Within HISS, the (1 1 0) tetragonal YSi2 surface (13.8 Å thick) is found to have a mean density of states in a window of roughly ±0.2 eV centred on EF of 0.358 states/eV per atom.

Within r²SCAN, the (1 0 0) Cu2BSe3 surface [Cmc2_1, no. 36] (5.5 Å thick) is found to have a mean density of states in a window of roughly ±0.2 eV centred on EF of 0.692 states/eV per atom.

Within DFT-LDA, the (1 1 0) Zr3GeO surface [Cmcm, no. 63] (13.4 Å thick) is found to have a mean density of states in a window of roughly ±0.2 eV centred on EF of 0.691 states/eV per atom.

GaNi2Y2 [Immm, no. 71] was studied in DFT-LDA, where its mean density of states in a window of roughly ±0.2 eV centred on EF equals 0.740 states/eV per atom.

Within GGA-PBEsol, a (001) film of Mg2Pd2Ga3 (about 12 Å thick (on the ordered crystal's own axes), with Zn for the outermost Ga) (remark: doubtful) is found to have a mean density of states in a window of roughly ±0.2 eV centred on EF of 0.339 states/eV per atom.

the (1 0 1) Hf4SiP surface [P4/mcc, no. 124] (6.0 Å thick) was studied in MVS, where its mean density of states in a window of roughly ±0.2 eV centred on EF equals 0.573 states/eV per atom.

The (100) surface of UMn4P2 [P42/mnm] (10.4 Å film) was studied in r²SCAN (remark: doubtful: the cells may be in different spin or electronic states, so their differences needn't come from the stated change), where its mean density of states in a window of roughly ±0.2 eV centred on EF equals 1.403 states/eV per atom.

The (100) surface of Nb3Si2 [P4/mbm] (13.4 Å film) was studied in optB88-vdW, where its mean density of states in a window of roughly ±0.2 eV centred on EF equals 0.699 states/eV per atom.

the (0 0 1) Pd2Ca5 surface [C2/c, no. 15] (11.3 Å thick) was studied in GGA-PBEsol, where its mean density of states in a window of roughly ±0.2 eV centred on EF equals 0.595 states/eV per atom.

Within GGA-PBEsol, the (1 0 0) Pt3Co8 surface [C2/m, no. 12] (3.9 Å thick) is found to have a mean density of states in a window of roughly ±0.2 eV centred on EF of 1.385 states/eV per atom, a near-EF spin polarization of -75.80 % and a largest atomic spin magnetic moment of 2.018 μ_B.

A slab cut parallel to the (100) plane of CoZrBC (approximately 10 Å thick, indexed in the unit cell of the ordered structure) was studied in r²SCAN, where its mean density of states in a window of roughly ±0.2 eV centred on EF equals 0.426 states/eV per atom.

Within HISS, the (11-20) surface of Zr2Se [P63/mmc] (5.2 Å film) is found to have a mean density of states in a window of roughly ±0.2 eV centred on EF of 0.752 states/eV per atom.

the (1 0 0) Fe2TmSi2 surface [I4/mmm, no. 139] (3.9 Å thick) was studied in r²SCAN (remark: doubtful), where its mean density of states in a window of roughly ±0.2 eV centred on EF equals 0.833 states/eV per atom.

Within rMS-RPBEl, the (0 0 1) RhLaSi surface [P2_13, no. 198] (12.7 Å thick) is found to have a mean density of states in a window of roughly ±0.2 eV centred on EF of 0.580 states/eV per atom.

Within HSE12s, the (1 1 0) In4PtSc5 surface [P4/mmm, no. 123] (9.2 Å thick) is found to have a mean density of states in a window of roughly ±0.2 eV centred on EF of 0.445 states/eV per atom.

The (010) surface of Sc6NiZn5 [Cmmm] (6.9 Å film) was studied in r2SCAN+rVV10, where its mean density of states in a window of roughly ±0.2 eV centred on EF equals 1.014 states/eV per atom.

CuAg9 [P4/m, no. 83] was studied in r²SCAN, where its mean density of states in a window of roughly ±0.2 eV centred on EF equals 0.260 states/eV per atom.

Within GGA-PBEsol, the (1 0 0) Ga2In3PSb4 surface [Imm2, no. 44] (6.6 Å thick) is found to have a mean density of states in a window of roughly ±0.2 eV centred on EF of 0.099 states/eV per atom.

the (0 1 0) V2NiS4 surface [C2/m, no. 12] (6.3 Å thick) was studied in DFT-LDA, where its mean density of states in a window of roughly ±0.2 eV centred on EF equals 0.817 states/eV per atom.

Within HISS, AlZn4Ti5 [P4/mmm, no. 123] is found to have a mean density of states in a window of roughly ±0.2 eV centred on EF of 0.349 states/eV per atom and a near-EF spin polarization of 17.98 %.

Within vdW-DF-C09, the (1 1 0) InAgZr2 surface [P4/mmm, no. 123] (8.8 Å thick) (remark: doubtful) is found to have a mean density of states in a window of roughly ±0.2 eV centred on EF of 1.184 states/eV per atom.

Within DFT-LDA, the (11-20) surface of Ir3Pt [R-3m] (6.8 Å film) is found to have a mean density of states in a window of roughly ±0.2 eV centred on EF of 1.429 states/eV per atom.

Within GGA-PBEsol, the (1 1 0) Al4CuPdSc2 surface [Amm2, no. 38] (8.8 Å thick) is found to have a mean density of states in a window of roughly ±0.2 eV centred on EF of 0.613 states/eV per atom.

Within DFT-LDA, Sc4PS4 [I4/m, no. 87] is found to have a mean density of states in a window of roughly ±0.2 eV centred on EF of 0.286 states/eV per atom.